Simulation summary

| crystal | space group | method | remark | result |
|---|---|---|---|---|
| Pd4Bi | Imma | r²SCAN | - | permittivity at 633 nm (ε1) -6.7; permittivity at 633 nm (ε2) 24 |
| TaPd5Cu2 | I4/mmm | r²SCAN | - | interband ε2 (0.5 eV) 37; interband ε2 (0.75 eV) 26; interband ε2 (1 eV) 31; interband ε2 (1.25 eV) 43; interband ε2 (1.5 eV) 45; interband ε2 (2 eV) 32 |
| Sr6Bi2SbI3 | C2/m | r2SCAN+rVV10 | - | electrons per atom (filled shells, Sb 5p) 5.0; band centre from the valence band top (filled shells, Sb 5p) -0.90 eV; electrons per atom (filled shells, I 5p) 5.7; band centre from the valence band top (filled shells, I 5p) -4.14 eV |
| lanthanum titanium oxynitride (LaTiO2N) | Imma | r²SCAN | - | electron density of states mass 2.7 m_e; effective density of conduction states at 300 K 1.1e+20 per cm³; distance to the next conduction band 0.00 eV; hole mass 1.1 m_e; hole density of states mass 1.9 m_e; effective density of valence states at 300 K 6.4e+19 per cm³ |
| Ti3NbRh2 | P4/mmm | r²SCAN | - | colour CIELAB (L*) 78; colour CIELAB (a*) 1; colour CIELAB (b*) 3; colour CIELAB (C*) 3 |
| Ca2Au3Ga4Sb | P-4m2 | r²SCAN | - | unscreened plasma energy of free electrons 4.72 eV; least unscreened plasma energy over polarisations 3.49 eV; lowest plasmon 12.79 eV; plasmonic quality −ε1/ε2 at 633 nm 0.33; sunlight absorbed by an opaque piece 36 %; daylight through a 10 nm film 26 % |
| Sr2GaAlSe5 | Cmc21 | r2SCAN + SOC | - | valence spin splitting 0.00 meV; conduction spin splitting 0.00 meV; conduction spin splitting coefficient α 0.20 eV Å |
| BaRhPdSb2 | P4/nmm | r²SCAN | - | permittivity at 633 nm (ε1) -2.8; permittivity at 633 nm (ε2) 9.8 |
| C3H6N8Na2O4 | P-1 | r2SCAN+rVV10 | - | bulk over shear modulus 2.85; longitudinal sound speed 4.65 km/s; transverse sound speed 2.27 km/s; mean sound speed 2.55 km/s; Debye temperature 350 K; minimum lattice thermal conductivity 1.1 W/(m K) |
| Hf2Fe3Al | P63/mmc | r²SCAN | metallic, and in good metals electrons carry most of the heat | bulk over shear modulus 1.59; longitudinal sound speed 5.07 km/s; transverse sound speed 2.96 km/s; mean sound speed 3.29 km/s; Debye temperature 399 K; minimum lattice thermal conductivity 1.0 W/(m K) |
| PbNiF6 | R-3 | r2SCAN+U | - | hole mass (in the ab plane) 13 m_e; hole mass (along c) 9.2 m_e |
| Ti2TaGe | P4/mmm | r²SCAN | - | states at the Fermi level 0.77 per eV per atom |